Calculated properties

## B2 VRu in Pm-3m, Ni-on-vanadium substitution, 1 in every 16 substituted
HSE06 results
N(E) within ~0.4 eV of E_F: 0.769 states/eV per atom

## Cu-Al compound Cu₂Al₃ in P-3m1, Mg-on-Al substitution (11-fold site), 1 in every 18 substituted
r2SCAN results
N(E) within ~0.4 eV of E_F: 0.238 states/eV per atom

## ZrPtIn5 in P4/mmm
LDA results
N(E) within ~0.4 eV of E_F: 0.482 states/eV per atom

## BaSrSi₄ (barium strontium silicide) in P2/m
WC results
N(E) within ~0.4 eV of E_F: 0.270 states/eV per atom

## Ru-Rh-Co-Ni compound RuRhCoNi₂ in Cm
r2SCAN+rVV10 results
N(E) within ~0.4 eV of E_F: 1.134 states/eV per atom
electron spin polarization in an energy window around E_F: -20.44 %
maximum local spin moment: 2.070 Bohr magnetons

## WTa6 in C2/m
PBEsol results
N(E) within ~0.4 eV of E_F: 1.153 states/eV per atom

## Al₄N₂PAs in R3m
v2-sregTM results
N(E) within ~0.4 eV of E_F: 0.088 states/eV per atom

## Nb5Ir4Rh in P4/mmm
PBEsol results
N(E) within ~0.4 eV of E_F: 0.805 states/eV per atom

## Au-Ag-Zn compound AuAg₁₄Zn in Amm2, neutral interstitial H atom, calculated in a cell of 32 atoms
vdW-DF2 results
N(E) within ~0.4 eV of E_F: 0.250 states/eV per atom

## Mn5NiS8 in I-4m2, Cu substituting for Mn (4-fold site), 1 in 10
HSE06 results
N(E) within ~0.4 eV of E_F: 0.262 states/eV per atom
electron spin polarization in an energy window around E_F: 97.05 %
total spin magnetic moment of the cell: 22 Bohr magnetons
maximum local spin moment: 3.904 Bohr magnetons

## MoVS2Se2 in P-6m2, neutral Mo-on-Se antisite, 24-atom cell
LDA results
N(E) within ~0.4 eV of E_F: 0.549 states/eV per atom
electron spin polarization in an energy window around E_F: -2.96 %
total spin magnetic moment of the cell: 0.691 Bohr magnetons
maximum local spin moment: 0.585 Bohr magnetons

## Mg2AuIn in P4/mmm, neutral B interstitial, 32-atom cell
HSE06 results
N(E) within ~0.4 eV of E_F: 0.295 states/eV per atom